At the DFT (PBEsol) level, Hf1 N2 V1 in P-6m2, #187 (+1.2% biaxial strain in the (0001) plane) shows a (0001) out-of-plane strain of -0.644 %.

At the DFT (PBE) level, Hf3 N5 Zr2 in R-3m, #166 (-1% biaxial strain in the (0001) plane) shows a (0001) out-of-plane strain of 0.866 %.